Calculated properties

DFT-r2SCAN run on Ga2O3 with an amorphous structure, hydroxyl's H at an O vacancy holding two H (charge +2) (remark: such values missed their lab check, which had only other elements; a learned potential made the glass) finished: avg. absolute ²H QCC (C_Q, 8 sites) = 0.205 MHz, min. absolute ²H QCC (C_Q, 8 sites) = 0.127 MHz, max. absolute ²H QCC (C_Q, 8 sites) = 0.263 MHz, standard deviation (1σ) of the magnitude of the ²H quadrupolar coupling constant C_Q over 8 sites = 0.049 MHz
BEEF-vdW on rev-vdW-DF2 geometries run on adsorbate-free α-Al2O3(1-102), ordered monolayer of the sulfonic acid C10H5F17O3S (R-SO3H → RSO3* + H*, R = 1H,1H,2H,2H-perfluorodecyl, H* on a surface anion), packing density 2.05 molecules/nm², 1 per supercell (remark: not checked against measurements) finished: energy of reaction per attached molecule starting from the unfunctionalised substrate and the gas (negative if downhill) = -3.67 eV